First-principles data

1. freestanding (101)-oriented Hf$_{0.5}$Zr$_{0.5}$O$_2$ thin film 6 cation layers thick, cut from the ferroelectric orthorhombic Pca2_1 phase, polar axis along c, alternating Hf and Zr planes, 1 OH⁻ adsorbed on the positive surface and 1 H⁺ on the negative surface per 37 Å² cell: r²SCAN+rVV10 (remark: not checked against measurements; sensitive to the arrangement of H) vacuum level difference between the polar faces (positive minus negative) 0.03 eV, ionisation energy change ΔIE from the bare film (bulk band-edge reference, two-face average) -0.73 eV
2. a free-standing (111) film of 5 cation layers cut from polar orthorhombic (Pca21) HfO2, polar axis c, with 1 H2O taken up on each face per 45 Å² cell: r²SCAN+rVV10 (remark: not checked against measurements; sensitive to the arrangement of H) vacuum level difference between the polar faces (positive minus negative) -2.06 eV, ionisation energy change ΔIE from the bare film (bulk band-edge reference, two-face average) -0.08 eV
3. a free-standing (111) film of 8 cation layers cut from polar orthorhombic (Pca21) ZrO2, polar axis c, with 1 × (OH⁻ added on the positive face and H⁺ added on the negative face) per 46 Å² cell: r²SCAN+rVV10 (remark: not checked against measurements; sensitive to the arrangement of H) vacuum level difference between the polar faces (positive minus negative) 0.54 eV, ionisation energy change ΔIE from the bare film (bulk band-edge reference, two-face average) -0.76 eV